Calculated properties

elemental silicon-I, point defect Si<sub>i</sub>, charge -1, spin 1/2, about C2v symmetry, nucleus: Si with 4 Si at 2.35 to 2.37 Å, 5.25 Å from the atom with the most spin, mean of 4 alike; PBEsol on HSE06 geometries (remark: probably depends on the cell's size; sensitive to the k-mesh; rough, as it's sensitive to the k-mesh; the isotropic part lacks core polarization); ²⁹Si isotropic hf coupling (A<sub>xx</sub> + A<sub>yy</sub> + A<sub>zz</sub>)/3: -2.10 MHz; axial spin-dipolar term b of the ²⁹Si A-tensor (A∥ = a<sub>iso</sub> + 2b): -1.24 MHz